wurtzite gallium nitride [P6₃mc], Mn-B pair (Mn_Ga–B_Ga), charge 0, spin 2, about C1 symmetry, nucleus: Ga with 4 N at 1.92 to 1.95 Å, 3.2 Å from the atom with the most spin / HSE / C_Q(⁶⁹Ga): 1.39 MHz / quadrupolar asymmetry parameter η_Q: 0.13 / Voronoi atomic spin population ρ: 0.009 electrons / s-orbital spin population in the atom's PAW sphere: 0.003 electrons / N_p↑ − N_p↓ in the atom's PAW sphere: 0.004 electrons / d-projected spin magnetization within the atom's PAW sphere: 0.002 electrons